PBE run on cubic Sc4SeN3 (space group Pm-3m) finished: energy of formation = -1.41 eV per atom
PBE run on Nb4Al2CN (space group P-3m1) finished: energy of formation = -0.65 eV per atom
PET-OMAD-S (machine-learned potential) run on tetragonal ordered Ga0.5Al0.5Sb (space group I-42d) finished: energy of formation = -0.12 eV per atom
LDA run on trigonal Ga3NP2 (space group P3m1) finished: energy of formation = -0.30 eV per atom
PBE run on cubic ordered Na0.75Li0.25Cl (space group Pm-3m) finished: energy of formation = -1.82 eV per atom
PET-OMat-S (machine-learned potential) run on rhombohedral TiHfSi (space group R3m) finished: energy of formation = -0.18 eV per atom
PBEsol run on hexagonal NbAlC2 (space group P-6m2) finished: energy of formation = 0.10 eV per atom
PBE run on cubic CdNi3N (space group Pm-3m) (remark: doubtful: it includes the strain energy of another functional's geometry) finished: energy of formation = -0.04 eV per atom
PET-OMAD-S (machine-learned potential) run on cubic ordered Na1.5Li0.5Te (space group Pn-3m) finished: energy of formation = -0.90 eV per atom
LDA run on tetragonal ordered Sc0.25Ga0.25Al0.5N (space group P4mm) (remark: doubtful: it includes the strain energy of another functional's geometry) finished: energy of formation = -1.61 eV per atom
PBEsol run on TaSiC2 (space group P-4m2) finished: energy of formation = 0.04 eV per atom
LDA run on tetragonal VTiC2 (space group P4/mmm) finished: energy of formation = -0.73 eV per atom